DFT-LDA predicts that rutile HfO2 has a hole effective mass m_h* harmonically averaged over directions of 2.198 m0.
PBE+D3(BJ) gives LiAlSe2 [No. 160] a hole effective mass m_h* harmonically averaged over directions of 0.649 m0, a Voigt–Reuss–Hill shear modulus of 17.27 GPa, an aggregate Young's modulus Y (VRH) of 45.30 GPa, an elastic modulus C11 of 79.28 GPa and an elastic modulus C12 of 34.52 GPa.
GGA-PBEsol gives SnO2 [No. 5] (+2% biaxial strain in the (001) plane) (remark: doubtful) a hole effective mass m_h* harmonically averaged over directions of 6.438 m0.
GGA-PBEsol gives Sc2In2Al3N7 [No. 8] (-2.25% biaxial strain in the (001) plane) (remark: doubtful) a hole effective mass m_h* harmonically averaged over directions of 0.513 m0.
PW91 predicts that a 2D form of WSSe (+0.8% biaxial strain in its plane) (remark: doubtful) has a hole effective mass m_h* harmonically averaged over directions of 2.849 m0.
LDA+U gives MnNi3F8 [No. 10] (remark: doubtful) a hole effective mass m_h* harmonically averaged over directions of 4.088 m0.
RPBE+D3 gives AuCuBr2 [No. 115] a hole effective mass m_h* harmonically averaged over directions of 0.426 m0.
optB88-vdW gives ZrSi3O8 [No. 115] a hole effective mass m_h* harmonically averaged over directions of 1.832 m0.
rev-vdW-DF2 predicts that Ge2SSe [No. 31] has a hole effective mass m_h* harmonically averaged over directions of 0.320 m0.
GGA-PBE predicts that Ca2PbMnO6 [No. 87] (remark: doubtful) has a hole effective mass m_h* harmonically averaged over directions of 2.098 m0.
r2SCAN+rVV10 predicts that WMoS2Se2 [No. 8] (-0.75% biaxial strain in the (100) plane) has a hole effective mass m_h* harmonically averaged over directions of 0.824 m0.
rSCAN gives In2GaAlO6 [No. 187] a hole effective mass m_h* harmonically averaged over directions of 1.892 m0.